NaV(SO4)F2 in P21/c by r2SCAN+U => K0 29 GPa
MoSbS4 in P1, #1 by r2SCAN+rVV10 => ρ 4.49 g/cm³, energy relative to competing phases 59 meV atom⁻¹, cohesive energy Ec 4.09 eV/atom